1. orthorhombic InSbO4 [Cmcm, No. 63]: GGA-PBEsol G_H 24.74 GPa, Young's modulus E in the Hill approximation 65.13 GPa, ν (Hill average) 0.316, longitudinal sound speed in the polycrystalline material 4.004 km/s, v_t (polycrystal) 2.076 km/s
2. rhombohedral ordered KPbAs0.5P0.5 [R3m, No. 160]: SevenNet-l3i5 (machine-learned potential) G_H 7.17 GPa, Young's modulus E in the Hill approximation 19.10 GPa, elastic tensor component C11 38.77 GPa, elastic tensor component C12 16.09 GPa, elastic tensor component C13 10.40 GPa, elastic tensor component C33 24.84 GPa
3. Ti2WMn3 [P4/mmm]: MACE-MPA-0 (machine-learned potential) G_H 89.00 GPa, Young's modulus E in the Hill approximation 235.8 GPa, elastic tensor component C11 385.9 GPa, elastic tensor component C12 138.7 GPa, elastic tensor component C13 146.5 GPa, elastic tensor component C33 383.4 GPa
4. rhombohedral SrTiSb2 [R-3m, No. 166]: PET-OMAD-S (machine-learned potential) G_H 28.99 GPa, Young's modulus E in the Hill approximation 73.96 GPa, elastic tensor component C11 88.60 GPa, elastic tensor component C12 28.20 GPa, elastic tensor component C13 43.55 GPa, elastic tensor component C33 88.72 GPa
5. cubic ZrPd3 [Pm-3m, No. 221], keeping the YPd3 lattice: GGA-PBEsol (remark: doubtful: differences from other cells or methods may come from unequal k-meshes, smearings or other settings) G_H 69.42 GPa, Young's modulus E in the Hill approximation 178.8 GPa, elastic tensor component C11 216.1 GPa, elastic tensor component C12 103.0 GPa, elastic tensor component C44 79.63 GPa
6. cubic Fr2KInCl6 [Fm-3m, No. 225]: PET-MAD-S 1.6 (machine-learned potential) G_H 9.59 GPa, Young's modulus E in the Hill approximation 25.07 GPa, elastic tensor component C11 47.56 GPa, elastic tensor component C12 8.77 GPa, elastic tensor component C44 5.73 GPa, ν (Hill average) 0.307
7. monoclinic PbGeBr4 [C2/m, No. 12]: DFT-LDA G_H 10.55 GPa, Young's modulus E in the Hill approximation 27.27 GPa, ν (Hill average) 0.292
8. rhombohedral B5P2As2Sb [R3m, No. 160]: PET-OMAD-S (machine-learned potential) G_H 101.5 GPa, Young's modulus E in the Hill approximation 243.6 GPa, elastic tensor component C11 281.7 GPa, elastic tensor component C12 67.51 GPa, elastic tensor component C13 53.72 GPa, elastic tensor component C33 306.5 GPa